r2SCAN predicts that Fe2 Ir4 Rh3 (C2/m) has a V/N of 14 A^3/atom.
r2SCAN gives Dy6 I1 O12 (R-3) a V/N of 14 A^3/atom.
r2SCAN predicts that Al1 Ge1 Ta1 (F222) has a V/N of 16 A^3/atom.
r2SCAN+rVV10 gives Cl8 Ir1 K1 Tl2 (P2/m) a V/N of 27 A^3/atom.
r2SCAN predicts that CaPt2Zn3 (P6/mmm) has a V/N of 18 A^3/atom.
r2SCAN gives Al4 Pd1 Pt3 (R3) a V/N of 14 A^3/atom.
r2SCAN predicts that Ag1 Ga3 Sr1 (Cmcm) has a V/N of 21 A^3/atom.
r2SCAN gives MgPt9Zn2 (P4/mmm) a V/N of 15 A^3/atom.
r2SCAN+U+rVV10 gives Br1 Cl3 Cu3 (P6₃/m) a V/N of 24 A^3/atom.
r2SCAN predicts that C4 Fe1 La2 (Ibam) has a V/N of 15 A^3/atom.
r2SCAN predicts that Ni1 Sc1 Zr1 (Cm) has a V/N of 19 A^3/atom.
r2SCAN+rVV10 predicts that Cl14 Rb6 Sn3 (P3) has a V/N of 36 A^3/atom.
r2SCAN predicts that Ca1 Ir1 Sn1 Zn1 (C2/m) has a V/N of 21 A^3/atom.
r2SCAN predicts that As1 La1 O4 (I4₁/amd) has a V/N of 15 A^3/atom.
r2SCAN gives Ga3 La3 Si2 (Cmcm) a V/N of 24 A^3/atom.
r2SCAN+rVV10 predicts that B1 Ba2 Br1 N2 (R-3m) has a V/N of 25 A^3/atom.
r2SCAN predicts that ordered Zn₂Zr₀.₅Ti₀.₅O₄ (C2/m) has a V/N of 11 A^3/atom.
r2SCAN predicts that Cu1 Ir2 Sc4 Zn1 (R-3m) has a V/N of 17 A^3/atom.
r2SCAN+rVV10 gives C₁₅H₁₁ClO₄ (P2₁) a V/N of 10 A^3/atom.
r2SCAN gives Cu2 Ga3 Ni1 Sc2 Zr1 (Amm2) a V/N of 16 A^3/atom.
r2SCAN+rVV10 gives Ca1 Ce2 Rb2 Se6 (C2/m) a V/N of 34 A^3/atom.
r2SCAN+rVV10 gives Ag2 Ba1 Bi1 Sb1 (P4/nmm) a V/N of 28 A^3/atom.
r2SCAN gives C1 Mn3 W3 (Fd-3m) a V/N of 13 A^3/atom.
r2SCAN gives Ga3 La3 Zn1 (C2/m) a V/N of 26 A^3/atom.